* a-InGaZnO₄ (low density, 5.53 g/cc), O atom (bonded to 1 Ga and 3 Zn; 2.75 Å from the defect) at an O vacancy holding one H (charge +1; as H on metal; the missing O was bonded to 1 In, 1 Ga and 1 Zn; nearest metals Ga at 1.7 Å, Zn at 2.0 Å, In at 2.3 Å, Ga at 2.8 Å and Ga at 3.3 Å): HSE06 on r²SCAN geometries (remark: such values missed their lab check; a learned potential made the glass; includes a lasting rearrangement of the glass) NQCC C_Q for ¹⁷O -2.61 MHz